First-principles data

## N_O in free-standing monolayer SnO
HSE06 results
remark: a lower bound, as the guest's own compounds aren't counted; not checked against measurements
neutral dopant formation energy in Sn-rich conditions with N2(g) as the N reference: 1.87 eV
neutral dopant formation energy in O-rich conditions with N2(g) as the N reference: 4.22 eV